DFT results

Compound & Symmetry & Case & Method & Remark & ΔE_sub [eV] \\
\hline
AsRhSc & P31m & Si substituting for As (next to 6 Rh and 3 Sc), 1 in 9 & DFT (r2SCAN) & - & -0.72 \\
Ir₃V₂Zn & P4/mmm & Cu substituting for Zn, 1 in 4 & DFT (r2SCAN) & - & 0.75 \\
WPd7 & I4/mmm & Pt substituting for Pd (next to 8 Pd and 4 W), 1 in 28 & PET-MAD-S 1.6 (machine-learned potential) & - & -0.34 \\
CuLi₅O₄ & C2/m & Cd substituting for Cu, 1 in 7 & PET-OMat-S (machine-learned potential) & - & 0.80 \\
Ga5AlAsSb5 & Pm & B substituting for Ga (site 5 of 5), 1 in 20 & SCAN+rVV10 & doubtful: it includes the strain energy of another functional's geometry & 2.06 \\
Ta2MoSe4Te2 & P3m1 & Cl substituting for Te (site 2 of 2), 1 in 8 & r²SCAN+SOC & doubtful: it includes the strain energy of another functional's geometry & -0.56 \\
LuPtAl & Pnma & Hf substituting for Lu, 1 in 8 & MACE-MPA-0 (machine-learned potential) & - & 0.63 \\
Ba₂MoO₆Ti & I4/mmm & S substituting for O, 1 in 18 & hybrid DFT (HSE06) & doubtful: the cells may differ in a second way, such as a distortion that only some of them made, so their differences needn't come from the stated change & 3.70 \\
LaP₂Sb & Cm & Sr substituting for La, 1 in 9 & hybrid DFT (HSE06) & doubtful: it includes the strain energy of another functional's geometry & 1.73 \\
Pt5S5Se3Te2 & P3m1 & I substituting for Se (site 1 of 3), 1 in 9 & rVV10 & - & 0.28 \\
Ir₃RuSi₂ & Pmc2₁ & Pt substituting for Ir (next to 6 Ir, 2 Ru and 5 Si), 1 in 12 & PET-OMat-S (machine-learned potential) & - & 0.01 \\
Cd2Zn5S7 & R3m & P substituting for S (site 5 of 7), 1 in 21 & hybrid DFT (HSE06) & doubtful: it includes the strain energy of another functional's geometry & 3.02 \\
Ag₂Au₂Sr & I4/mmm & Pb substituting for Ag, 1 in 10 & DFT-PBEsol & doubtful & -0.01 \\
germanium(IV) sulfide & P4₂/nmc & Sn substituting for S, 1 in 16 & rev-vdW-DF2 & - & 1.05 \\
D024 Pt₃Zr & - & Hf substituting for Zr (site 2 of 2), 1 in 8 & hybrid DFT (HSE06) & - & -0.13 \\
CoHf₂Ni & P4/mmm & Ti substituting for Hf, 1 in 16 & DFT-PBEsol & - & 0.12 \\
WPt3 & P63/mmc & Ta substituting for W, 1 in 6 & DFT (r2SCAN) & - & -2.16 \\
LaYAgCu & P4mm & Cd substituting for Cu, 1 in 8 & PET-OMat-S (machine-learned potential) & - & -0.21 \\
trirutile O₆V₂W & - & In substituting for W, 1 in 4 & hybrid DFT (HSE06) & doubtful: it includes the strain energy of another functional's geometry & 3.66 \\
MoS₈Ta₂W & P-6m2 & Nb substituting for W, 1 in 4 & MS1 & doubtful: it includes the strain energy of another functional's geometry & -1.02 \\
Al₄As₅In₂Sb & P3m1 & Ga substituting for Al (site 2 of 4), 1 in 16 & DFT (LDA) & doubtful: it includes the strain energy of another functional's geometry & 0.40 \\
Nb₂PtTe₆ & C2/m & Mo substituting for Nb, 1 in 10 & hybrid DFT (HSE06) & doubtful: it includes the strain energy of another functional's geometry & 1.24 \\
CrZn6 & I4/mmm & Cd substituting for Zn (site 1 of 2), 1 in 24 & hybrid DFT (HSE06) & doubtful: it includes the strain energy of another functional's geometry & 0.22 \\
2H-silver aluminum oxide & - & Co substituting for Al, 1 in 8 & r²SCAN+rVV10 & - & 4.73 \\